Computed values

cubic TiSrO3 in Pm-3m, cubic, Nb-on-Ti substitution (Nb_Ti) by HSE06 → minimum Nb–O interatomic distance in charge state +1 1.96 Å, magnitude of the Nb displacement from its lattice site for defect charge +1 0.00 Å
baddeleyite (ZrO2), Nb-on-Zr substitution (Nb_Zr) by DD-RSH-CAM → minimum Nb–O interatomic distance in charge state +1 1.91 Å, magnitude of the Nb displacement from its lattice site for defect charge +1 0.04 Å, minimum Nb–O interatomic distance in charge state 0 2.00 Å, magnitude of the Nb displacement from its lattice site for defect charge 0 0.03 Å, minimum Nb–O interatomic distance in charge state -1 2.11 Å, magnitude of the Nb displacement from its lattice site for defect charge -1 0.05 Å